DFT results

| compound | case | method | remark | result |
|---|---|---|---|---|
| amorphous Ga-Zn-O with Ga:Zn = 2:1 | hydroxyl's H at interstitial H (charge +1) | LAK on r²SCAN geometries | such values missed their lab check, which had only other elements; a learned potential made the glass; some sites include a lasting rearrangement of the glass | avg. absolute ²H QCC (C_Q, 8 sites, attached O bonded to 1 Ga + 2 Zn) 0.247 MHz |
| a-In–Ga–Zn–O with cation ratio In:Ga:Zn = 1:3:6 | H on metal at an O vacancy holding two H (charge 0) | LAK on r²SCAN geometries | such values missed their lab check, which had only other elements; a learned potential made the glass; some sites include a lasting rearrangement of the glass | ²H C_Q magnitude (mean of 16 sites) 0.064 MHz; unsigned quadrupolar coupling C_Q of the ²H nucleus, lowest value among 16 sites 0.033 MHz; maximum magnitude of the ²H quadrupolar coupling constant C_Q over 16 sites 0.088 MHz; 1σ dispersion in the magnitude of C_Q (e²qQ/h) for ²H over 16 sites 0.017 MHz; average absolute quadrupolar coupling constant C_Q of H-2, 3 sites bonded to 1 Ga and 1 Zn 0.073 MHz; average absolute quadrupolar coupling constant C_Q of H-2, 3 sites bonded to 1 In and 1 Zn 0.044 MHz |
| a-In–Ga–Zn–O with cation ratio In:Ga:Zn = 1:3:2 | H on metal at interstitial H (charge -1) | LAK on r²SCAN geometries | such values missed their lab check, which had only other elements; a learned potential made the glass; some sites aren't minima in HSE06; some sites include a lasting rearrangement of the glass; most sites probably have a lower form | average absolute quadrupolar coupling constant C_Q of H-2, 9 sites bonded to 1 In and 1 Zn 0.052 MHz; ²H quadrupole coupling constant magnitude C_Q averaged over the 4 sites where the ²H bonds to 2 Zn 0.068 MHz |
| amorphous In-Ga-Zn oxide (In:Ga:Zn = 3:1:1) | H on metal at an O vacancy holding one H (charge -1; with two electrons trapped on metals) | r2SCAN meta-GGA | such values missed their lab check, which had only other elements; a learned potential made the glass; most sites may ionize in a larger cell; some sites aren't minima in HSE06; some sites include a lasting rearrangement of the glass; most sites are probably less stable than at charge +1 | average absolute quadrupolar coupling constant C_Q of H-2, 12 sites bonded to 1 In and 1 Zn 0.066 MHz |
| amorphous In-Zn-O with In:Zn = 2:1 | H on metal at an O vacancy holding one H (charge -1; with two electrons trapped on metals) | LAK on r²SCAN geometries | such values missed their lab check, which had only other elements; a learned potential made the glass; most sites may ionize in a larger cell; some sites aren't minima in HSE06; some sites include a lasting rearrangement of the glass; most sites are probably less stable than at charge +1 | ²H C_Q magnitude (mean of 22 sites) 0.050 MHz; unsigned quadrupolar coupling C_Q of the ²H nucleus, lowest value among 22 sites 0.027 MHz; maximum magnitude of the ²H quadrupolar coupling constant C_Q over 22 sites 0.080 MHz; 1σ dispersion in the magnitude of C_Q (e²qQ/h) for ²H over 22 sites 0.014 MHz; ²H quadrupole coupling constant magnitude C_Q averaged over the 11 sites where the ²H bonds to 2 In 0.053 MHz; average absolute quadrupolar coupling constant C_Q of H-2, 5 sites bonded to 1 In and 1 Zn 0.045 MHz |
| a-InGaZnO₄ (cooling rate 270 K/ps) | H on metal at an O vacancy holding one H (charge -1; with two electrons trapped on metals) | r2SCAN meta-GGA | such values missed their lab check, which had only other elements; a learned potential made the glass; most sites may ionize in a larger cell; some sites aren't minima in HSE06; some sites include a lasting rearrangement of the glass; most sites are probably less stable than at charge +1 | ²H C_Q magnitude (mean of 26 sites) 0.067 MHz; unsigned quadrupolar coupling C_Q of the ²H nucleus, lowest value among 26 sites 0.038 MHz; maximum magnitude of the ²H quadrupolar coupling constant C_Q over 26 sites 0.100 MHz; 1σ dispersion in the magnitude of C_Q (e²qQ/h) for ²H over 26 sites 0.018 MHz; average absolute quadrupolar coupling constant C_Q of H-2, 4 sites bonded to 1 Ga and 1 Zn 0.068 MHz |
| amorphous Ga-Zn-O with Ga:Zn = 5:1 | H on metal at an O vacancy holding one H (charge -1; with two electrons trapped on metals) | LAK on r²SCAN geometries | such values missed their lab check, which had only other elements; a learned potential made the glass; some sites include a lasting rearrangement of the glass | ²H C_Q magnitude (mean of 27 sites) 0.079 MHz; unsigned quadrupolar coupling C_Q of the ²H nucleus, lowest value among 27 sites 0.039 MHz; maximum magnitude of the ²H quadrupolar coupling constant C_Q over 27 sites 0.113 MHz; 1σ dispersion in the magnitude of C_Q (e²qQ/h) for ²H over 27 sites 0.019 MHz; ²H quadrupole coupling constant magnitude C_Q averaged over the 8 sites where the ²H bonds to 1 Ga 0.077 MHz; ²H quadrupole coupling constant magnitude C_Q averaged over the 10 sites where the ²H bonds to 2 Ga 0.088 MHz |
| amorphous In-Ga-Zn oxide (In:Ga:Zn = 5:1:6) | H on metal at an O vacancy holding one H (charge +1) | r2SCAN meta-GGA | such values missed their lab check, which had only other elements; a learned potential made the glass; some sites include a lasting rearrangement of the glass | ²H C_Q magnitude (mean of 21 sites) 0.055 MHz; unsigned quadrupolar coupling C_Q of the ²H nucleus, lowest value among 21 sites 0.031 MHz; maximum magnitude of the ²H quadrupolar coupling constant C_Q over 21 sites 0.080 MHz; 1σ dispersion in the magnitude of C_Q (e²qQ/h) for ²H over 21 sites 0.013 MHz; ²H quadrupole coupling constant magnitude C_Q averaged over the 3 sites where the ²H bonds to 2 In 0.054 MHz; average absolute quadrupolar coupling constant C_Q of H-2, 3 sites bonded to 2 In and 1 Zn 0.044 MHz |